According to BLYP, the (100) surface of monoclinic RuCo$_{2}$Ni$_{3}$Al$_{6}$ (P2/m) (film 6.0 angstroms in thickness) has a vacuum work function of 4.19 eV.
At the rev-vdW-DF2 level, the (001) surface of monoclinic Hf$_{2}$Nb$_{2}$C$_{3}$ (C2/m) (film 10.7 angstroms in thickness) shows a vacuum work function of 3.76 eV.
At the HSE06 hybrid DFT level, a (010) thin film of CaPtGa$_{2}$ (thickness ≈ 10 Å) shows a vacuum work function of 2.79 eV.
At the DFT-LDA level, the (110) surface of tetragonal WCr$_{4}$ (I4/m) (film 4.6 angstroms in thickness) shows a vacuum work function of 4.20 eV.